{"compound": "aluminum tantalate", "space_group": "Pc", "method": "DFT-LDA", "average distance from the Al site to its 7 nearest neighbors [Å]": 2.054}